Computed values

## RuO4/β-Si3N4(0001) with 6.0 OH and 6.0 NH per nm², molecularly adsorbed at 0.67 per nm²
rev-vdW-DF2//r²SCAN+rVV10 results
remark: not checked against measurements; the surface is metastable, as it has a lower form
adsorption energy (negative if bound): -0.33 eV